PBEsol on r2SCAN+rVV10 geometries gives an isolated slab with 8 metal-atom layers built from bulk P21/c HfO₂ in the (011) orientation (with 3 HF taken up on each face per 37 Å² cell) (remark: not checked against measurements) a surface formation energy (mean of both faces, relative to the crystal and free HF at 0 K) of -0.86 J m⁻², a relative energy (references: bulk monoclinic P21/c and free HF, 0 K) of -250.7 meV per cation and an average adsorption energy E_ads per HF molecule, referenced to the clean slab (negative if favourable) of -1.936 eV.

r2SCAN on r2SCAN+rVV10 geometries gives an isolated slab with 3 metal-atom layers built from bulk P21/c ZrO₂ in the (011) orientation (bare) (remark: not checked against measurements) a surface formation energy (mean of both faces) of 1.67 J m⁻², a ΔE vs. bulk monoclinic (P21/c) of 1319.7 meV per cation and an unsigned vacuum potential jump ΔV_vac between opposite faces of 0.65 eV.

LDA on r2SCAN+rVV10 geometries predicts that a free-standing (-101) film of 8 cation layers cut from monoclinic (P21/c) Hf0.5Zr0.5O2 (Hf and Zr in alternate planes, with 2 × (O replaced by 2 F) on each face per 35 Å² cell) (remark: not checked against measurements) has a surface formation energy (mean of both faces, relative to the crystal and free HF and H2O at 0 K) of -0.45 J m⁻², a formation energy relative to bulk monoclinic P21/c and gas-phase HF and H₂O at 0 K of -121.9 meV per cation, an E(products) − E(reactants) per O replaced by 2 F when the clean slab reacts with HF and liberates H₂O of -2.213 eV and an unsigned vacuum potential jump ΔV_vac between opposite faces of 0.00 eV.